DFT results

compound; space group; theory; result
tetragonal Sc₂IrIn; P4/mmm; DFT-r2SCAN; "Bader volume averaged over Sc sites 11.3 Å³; Bader volume averaged over Ir sites 26.1 Å³; Bader volume averaged over In sites 29.6 Å³"
cubic MgPdCuGe; F4̄3m; DFT-r2SCAN; "Ge 4p orbital occupancy per atom 3.5; centroid of the occupied Ge 4p PDOS (E_F = 0) -3.85 eV"
ScRuZn2; I4/mmm; DFT-r2SCAN; bulk modulus K 137 GPa
tetragonal Hg₂SiTe₄; I4̄; r2SCAN+rVV10; "closest Si–Te contact distance 2.53 angstrom; closest Hg–Te contact distance 2.83 angstrom"